Calculated properties

Within PET-OMat-S (machine-learned potential), La3Pt2Si4 [C2/m, #12] (remark: without LO-TO splitting) is found to have a highest Γ-point phonon frequency of 373 1/cm. Within PET-OMAD-S (machine-learned potential), VMo [Fd-3m] (remark: without LO-TO splitting) is found to have a highest Γ-point phonon frequency of 300 1/cm. Within PET-OMat-S (machine-learned potential), Ni3Cu2Al [P-3m1, #164] (remark: without LO-TO splitting) is found to have a highest Γ-point phonon frequency of 328 1/cm. Within PBEsol, Mg2Rh3Ge2 [R-3m, #166] (remark: without LO-TO splitting) is found to have a highest Γ-point phonon frequency of 305 1/cm. Within MACE-MPA-0 (machine-learned potential), Ca3Ag7Zn2 [R-3m, #166] (remark: without LO-TO splitting) is found to have a highest Γ-point phonon frequency of 170 1/cm. Au3In3Sn2 [Pmm2, #25] was studied in PBEsol (remark: without LO-TO splitting), where its highest Γ-point phonon frequency equals 118 1/cm. V2FePt6 [P-62m, #189] was studied in PBEsol (remark: not the ground state; without LO-TO splitting), where its highest Γ-point phonon frequency equals 267 1/cm. Li2Cu2TiS4 [I-42m, #121] was studied in MACE-MPA-0 (machine-learned potential) (remark: without LO-TO splitting), where its highest Γ-point phonon frequency equals 420 1/cm. IrSnSe [P21/c] was studied in PBEsol (remark: without LO-TO splitting), where its highest Γ-point phonon frequency equals 273 1/cm. Within r2SCAN, CoNi2Cu [P4/mmm, #123] (remark: without LO-TO splitting) is found to have a highest Γ-point phonon frequency of 294 1/cm. Within SevenNet-l3i5 (machine-learned potential), Ti5Mn4Co [P4/mmm, #123] (remark: without LO-TO splitting) is found to have a highest Γ-point phonon frequency of 368 1/cm. Within PET-MAD-S 1.6 (machine-learned potential), CaVB4 [P6/mmm, #191] (remark: without LO-TO splitting) is found to have a highest Γ-point phonon frequency of 766 1/cm. Ag2Te2Se [C2/m, #12] was studied in MACE-MPA-0 (machine-learned potential) (remark: without LO-TO splitting), where its highest Γ-point phonon frequency equals 160 1/cm. SrAu3Si2 [C2/m, #12] was studied in PBEsol (remark: without LO-TO splitting), where its highest Γ-point phonon frequency equals 396 1/cm. Ca3Cu4Si2 [C2/m, #12] was studied in PBEsol (remark: without LO-TO splitting), where its highest Γ-point phonon frequency equals 330 1/cm. Na3NbSe4 [I-43m, #217] was studied in PBEsol (remark: without LO-TO splitting), where its highest Γ-point phonon frequency equals 295 1/cm. Within PET-OMat-S (machine-learned potential), Pt2NiIn4 [R-3m] (remark: without LO-TO splitting) is found to have a highest Γ-point phonon frequency of 211 1/cm. Within PBEsol, Ta4AlGe [I422, #97] (remark: without LO-TO splitting) is found to have a highest Γ-point phonon frequency of 427 1/cm. Within MACE-MPA-0 (machine-learned potential), Ba2Rh2Zn [R-3m, #166] (remark: without LO-TO splitting) is found to have a highest Γ-point phonon frequency of 204 1/cm. Sc5IrPt4 [P4/mmm, #123] was studied in PBEsol (remark: without LO-TO splitting), where its highest Γ-point phonon frequency equals 287 1/cm. Within r²SCAN+rVV10, ordered GeS0.25Se0.75 [P2_1/m, #11] (remark: without LO-TO splitting) is found to have a highest Γ-point phonon frequency of 303 1/cm. Within PBEsol, AgSbS2 [Pnma] (remark: without LO-TO splitting) is found to have a highest Γ-point phonon frequency of 327 1/cm. Within PET-OMAD-S (machine-learned potential), CdZn4Se4Te [I-4m2, #119] (remark: without LO-TO splitting) is found to have a highest Γ-point phonon frequency of 227 1/cm. V2Se3 [Cm, #8] was studied in MACE-MPA-0 (machine-learned potential) (remark: without LO-TO splitting), where its highest Γ-point phonon frequency equals 235 1/cm.